DFT results

hexagonal Ta2Fe3Ge (space group #194); r²SCAN; modulus of elasticity in shear: 105 GPa; tensile modulus: 266 GPa
orthorhombic Al3OF7 (space group #63); r²SCAN; modulus of elasticity in shear: 62 GPa; tensile modulus: 152 GPa
tetragonal MgCd3S4 (space group #121); r²SCAN; modulus of elasticity in shear: 18 GPa; tensile modulus: 49 GPa
tetragonal Ti2ReIr (space group #123); r²SCAN; modulus of elasticity in shear: 125 GPa; tensile modulus: 321 GPa
triclinic Mg4Co8Si16O39ClF9 (space group #1); r2SCAN+U+rVV10; modulus of elasticity in shear: 24 GPa; tensile modulus: 59 GPa
Sb (space group R-3m); r2SCAN+D4; modulus of elasticity in shear: 14 GPa; tensile modulus: 36 GPa; vs measured: Sb (rhombohedral, R-3m): Young's modulus 78 GPa; Sb (trigonal, R-3m): shear modulus 20 GPa
cubic TiMn (space group #221); r²SCAN; modulus of elasticity in shear: 53 GPa; tensile modulus: 133 GPa
monoclinic MgHfO2(OH)2 (space group #14); r2SCAN+rVV10; modulus of elasticity in shear: 93 GPa; tensile modulus: 232 GPa